DFT results

r2SCAN+rVV10 predicts that Ag2BeSnSe4 in I-4, no. 82 has an average volume per atom of 24.1 Å^3/atom. r2SCAN+rVV10 predicts that ZnBe4Se5 in P21, no. 4 has a modulus of rigidity (G) of 49 GPa and an E of 122 GPa. r2SCAN meta-GGA gives Ti4CuAu3 in P4mm, no. 99 a mass density of 10.84 g/cm3, a ΔE vs. competing phases of 18 meV atom⁻¹, a cohesive energy Ec of 4.50 eV/atom and a total density of states (TDOS) at EF of 0.51 per eV per atom. r2SCAN meta-GGA predicts that the (101) surface of Zn4PS2Cl in I-42m has a surface formation energy of 0.45 J m-2. r2SCAN+U predicts that Co7GeF16 in Pm has a bulk modulus of 80 GPa. r2SCAN meta-GGA gives ZrVSi in P4/nmm, no. 129 a mass density of 5.78 g/cm3, a ΔE vs. competing phases of -68 meV atom⁻¹, a cohesive energy Ec of 5.82 eV/atom and a total density of states (TDOS) at EF of 0.43 per eV per atom. r2SCAN meta-GGA predicts that Sn3Ge in I-42d, no. 122 has an average volume per atom of 32.0 Å^3/atom. the study of adsorption in BEEF-vdW (on RPBE's structures) gives Ni3ReTe8 (0001) in P-3m1, no. 164 (slab: large) a σ_BEEF-vdW(ΔE_ads(H)) of 0.17 eV, a σ_BEEF-vdW(ΔE_ads(S)) of 0.25 eV and a BEEF-vdW ensemble uncertainty in the adsorption energy difference between H and S of 0.11 eV. r2SCAN meta-GGA gives Ba2Ti7O10 in I4/mmm, no. 139 a formation energy per atom of -2.91 eV/atom. HSE06 hybrid DFT gives Mg2CdBe2Te5 in C2, no. 5 a calculated bandgap energy of 2.98 eV. r2SCAN meta-GGA predicts that Ge7As6 in C2/m, no. 12 has a calculated bandgap energy of 1.27 eV. r2SCAN meta-GGA predicts that Sr3RhSn3 in C2/m, no. 12 has a bulk modulus of 44 GPa.